DFT results

When tetragonal CrCaS2 in P4/nmm is calculated with DFT-LDA, the formation energy from the elements is -1.17 eV atom⁻¹.
When monoclinic SnVS2Se2 in C2/m is calculated with r2SCAN+rVV10, the DOS near E_F (about ±0.2 eV) is 0.334 states/eV per atom, the spin polarization near E_F is 68.50 % and the largest atomic spin magnetic moment is 1.309 μB.
When monoclinic InZnAgSe3 in Cm is calculated with r2SCAN meta-GGA, the mean atomic volume is 26.1 Å³ per atom.
When GeTi3O8 in P2/m is calculated with GW (G0W0 from PBE), the theoretical band gap E_g is 3.12 eV.
We ran r2SCAN meta-GGA on rhombohedral AuK5P2 in R-3m and found that its second-order elastic constant C33 is 59.33 GPa, its second-order elastic constant C44 is 4.78 GPa, its VRH Poisson's ratio is 0.319, its polycrystalline P-wave velocity is 3.366 km s⁻¹, its shear sound speed (polycrystalline) is 1.737 km s⁻¹ and its Debye temperature Θ_D from the average sound velocity is 186.3 K.
We ran r2SCAN meta-GGA on TaNb2MoCo8 in P3m1 and found that its formation energy from the elements is -0.07 eV atom⁻¹.
We ran DFT (PBEsol) on hexagonal VNbN2 in P-6m2 and found that its mean atomic volume is 9.6 Å³ per atom.
When NaAg3HfTe4 in P-43m is calculated with MVS, the directional harmonic mean hole mass ⟨1/m_h*⟩⁻¹ is 0.543 m_e.
We ran revTPSS on ScZr4TiGe4 in P4/m (remark: doubtful: it includes the strain energy of another functional's geometry) and found that its formation energy from the elements is -0.92 eV atom⁻¹.
When tetragonal MgBe4Te5 in I-4m2 is calculated with r2SCAN meta-GGA, the mean atomic volume is 24.7 Å³ per atom.
We ran r2SCAN meta-GGA on tetragonal AuCuBa4Sb2 in P4/mmm and found that its mean atomic volume is 35.1 Å³ per atom.
We ran r2SCAN meta-GGA on NaTiS2 in P-3m1 (at 5 GPa) and found that its unit-cell edge length a is 3.438 Å, its unit-cell parameter c is 6.632 Å, its ρ_calc is 3.302 g/cm^3, its mean distance to the closest neighbouring atom is 2.521 Å, its shortest Ti–X distance (X in the first shell) is 2.450 Å and its distance from Ti to its farthest first-shell neighbor is 2.450 Å.